DFT results

| Compound | Space group | System | Method | Remark | Result |
|---|---|---|---|---|---|
| monoclinic HfO2 | P21/c | Na on Hf's site, net spin 2 μB at charge +1 and 1 μB at charge 0 | HSE06 | the same atoms are lower as another defect; such values missed their lab check | effective mode energy in charge state +1, one-dimensional +1/0 configuration coordinate 25 meV; reorganisation energy λ for q = 0, starting at the q = +1 equilibrium geometry 1.57 eV; Huang–Rhys factor S for relaxation in charge state 0 from the geometry of charge state +1 59; effective mode energy in charge state 0, one-dimensional +1/0 configuration coordinate 23 meV; luminescence band width at 0 K for capture of an electron by the defect with charge +1 0.49 eV |
| electron-impact ion-pair formation from gas-phase WO₂F giving WO₂⁺ and F⁻ | - | - | PBE0-D3(BJ)//ωB97X-D3(BJ) | not checked against measurements | thermodynamic threshold (T = 0 K) 11.69 eV |
| ZnO (P63mc) with Ge on 2.78% of the Zn sites (1.2×10²¹ cm⁻³) | - | periodic array of neutral dopants, at the undoped r2SCAN lattice, no spin-orbit coupling | TASK on r2SCAN geometries | the same calculation in HSE06 missed its lab check; the Fermi level is uncertain | Fermi level position above the VBM 3.427 eV; shift of the absorption edge to higher energy 1.579 eV |
| gaseous bis(tert-butyl)tellurium (Te(tBu)2) | - | C atom (bonded to 3 H and C; one of 6 alike), isolated molecule | r2SCAN ΔSCF on r2SCAN+rVV10 geometries | its lab check passed, but lacked some of these elements | C 1s core-electron binding energy (CEBE) relative to vacuum after calibration to a single measured line 290.32 eV; C 1s XPS peak shift in binding energy, referenced to C with 4 bonded H neighbours in CH₄ vapour -0.52 eV; initial-state term of ΔE_B(C 1s) relative to C attached to 4 H in CH₄ gas 0.45 eV; final-state term of ΔBE(C 1s) vs. gas-phase CH₄ (reference C bonded to 4 H) -0.97 eV |